{"formula": "Se2Br", "sg": "C2/m, No. 12", "xc": "HSE", "theoretical direct gap E_g^dir [eV]": 1.67, "bandgap calculated with spin–orbit coupling (SOC) [eV]": 1.26}
{"formula": "SnRuIrO6 (tin ruthenium iridium oxide)", "sg": "P42nm, No. 102", "xc": "r²SCAN", "theoretical direct gap E_g^dir [eV]": 0.32}